Calculations on ordered Cd0.6Zn0.4Se (space group R3m, #160) (under biaxial strain of +1% in the (11-20) plane) with r2SCAN yield a strain normal to the (11-20) plane of -0.927 %.

Calculations on ordered Cd0.75Zn0.25Se0.25Te0.75 (space group R3m, #160) (under 1.5 GPa pressure) with Stillinger-Weber (force field) yield a volume of 30 Å³/atom.

Calculations on CaLaAuSi3 (space group Amm2, #38) with PBE (remark: doubtful) yield a density of states within about 0.4 eV of the Fermi level of 0.409 states/eV per atom.

With PET-OMat-S (machine-learned potential), we obtain for K2TiF6 (space group P-3m1, #164) (+1.5% shear deformation between [11-20] and [1-100]) an energy relative to the unstrained cell of 0.197 meV/atom and a shear stress of 0.273 GPa.

Calculations on Ni3Al4 (space group C2/m, #12) with LDA yield a density of states within about 0.2 eV of the Fermi level of 0.493 states/eV per atom.

Calculations on CoNiGe2 (space group Pmn21, #31) with LDA yield a density of states within about 0.2 eV of the Fermi level of 0.367 states/eV per atom.

Calculations on GeSnSbCl (space group Amm2, #38) with PBEsol yield a formation energy of -0.2 eV/atom.

With PBE, we obtain for HgZnF4 (space group I41/amd) (remark: doubtful) a hole mass (harmonic mean over directions) of 3.061 m_e.

Calculations on ordered Ge0.25Si0.75O2 (space group C2, #5) (under 16 GPa pressure) with PBEsol yield a lattice constant a of 6.353 Å, a lattice constant b of 6.265 Å, a lattice constant c of 6.087 Å, a density of 3.905 g/cm³, a mean distance to the nearest neighbour of 1.622 Å and a shortest distance from Si to its first shell of neighbours of 1.607 Å.

With PBE+D3, we obtain for ordered Sn1.5Ge0.5SiN4 (space group Pm, #6) (under biaxial strain of -1.2% in the (001) plane) an electron effective mass of 0.24 m_e.

Calculations on K2WBr3I3 (space group R3m, #160) with PET-OMat-S (machine-learned potential) yield a formation energy of -1.0 eV/atom.

Calculations on Al4HfZrC5 (space group R3m) (-1% biaxial strain in the (0001) plane) with PBEsol yield a strain normal to the (0001) plane of 0.449 %.

With MACE-MPA-0 (machine-learned potential), we obtain for ZnIn2O4 (space group I4/mmm) a volume of 13 Å³/atom.

With PBE, we obtain for alpha-Zr2N2S a hole mass (harmonic mean over directions) of 0.436 m_e.

Calculations on CsI (space group Pm-3m, #221) (at the lattice parameters of TlI) with PET-MAD-S 1.6 (machine-learned potential) yield a shear modulus (Hill average) of 16.90 GPa, a Young's modulus (Hill average) of 43.50 GPa, an elastic constant C11 of 48.01 GPa, an elastic constant C12 of 27.04 GPa, an elastic constant C44 of 23.27 GPa and a Poisson's ratio (Hill average) of 0.287. Experimentally, unstrained CsI (CsCl type, Pm-3m) has a shear modulus of 7.37 GPa (286 K, Hill average of single-crystal elastic constants, ultrasonic pulse). Experimentally, unstrained CsI (cubic, Pm-3m) has a Young's modulus of 18 GPa (polycrystal, 293 K) and a Poisson's ratio of 0.27 (293 K, polycrystal average from single-crystal data).

With PET-OMAD-S (machine-learned potential), we obtain for ordered Ge0.75Si0.25 (space group P-6m2, #187) (+1.5% [0001] uniaxial strain) an energy relative to the unstrained cell of 2.047 meV/atom and a uniaxial stress, positive in tension of 1.953 GPa.